Calculated properties

compound; space group; case; functional; remark; result
Zr3NbSb2As2; P-6m2, No. 187; -; DFT (r2SCAN); -; formation energy -0.95 eV/atom
Nb6MoPd; Pmmm, No. 47; -; DFT (PBEsol); -; "density of states within about 0.4 eV of the Fermi level 0.836 states/eV per atom; energy relative to the I4/mmm order -23.58 meV/atom"
CaH2; P4/nmm, No. 129; -; DFT-LDA; -; bulk modulus 50 GPa
Ca4Ir4Si3Ge; R3, No. 146; -; hybrid DFT (HSE06); -; volume 21.4 Å³/atom
AsSbSeTe2; -; freestanding sheet; PBEsol+D3(BJ); doubtful; ionization potential 5.31 eV
TaMo2S4; C2/m, No. 12; on the lattice of VMo2S4; hybrid DFT (HSE06); -; calculated band gap 0.00 eV
Hf4TiS5Se5; P3m1, No. 156; +2% biaxial strain in the (0001) plane; PET-MAD-S 1.6+D3(BJ) (machine-learned potential); -; "energy relative to the unstrained cell 8.337 meV/atom; mean in-plane stress, positive in tension 2.776 GPa"
Ag3AuZn2O8; P-1; -; MACE-MPA-0 (machine-learned potential); -; "shear modulus (Hill average) 37.84 GPa; Young's modulus (Hill average) 99.65 GPa; Poisson's ratio (Hill average) 0.317; longitudinal speed of sound in a polycrystal 4.341 km/s; transverse speed of sound in a polycrystal 2.248 km/s; elastic Debye temperature 324.1 K"
Li2SnF6; R3, No. 146; -; DFT (PBEsol); -; formation energy -2.73 eV/atom
BaCaRuBO6; F-43m, No. 216; -; rVV10; not the ground state; magnetic moment 0.25 μB/atom
C2H6Cl2SO; P21, No. 4; -; rVV10; -; calculated smallest direct gap 2.330 eV
Cd3ZnTe4; R3m; -; DFT (r2SCAN); -; volume 33.6 Å³/atom